First-principles data

hybrid DFT (HSE06) predicts that an O vacancy next to 2 substitutional N on 2 neighboring O sites, near the interface of amorphous HfO2 on amorphous In2O3 (0.0 angstroms inside the HfO2 (amorphous) from interface 1) (remark: one site in one model; shallow levels aren't counted; involves a charge at which two N have bonded as N2 or its anion; the defect moves or rebonds away from this site; includes a wider rearrangement of the stack; its depth differs with its charge) has a thermodynamically stable charge state with E_F at the valence band maximum of amorphous In2O3 of 6 e and a stable defect charge for the Fermi level at the bottom of the conduction band of amorphous In2O3 of 5 e.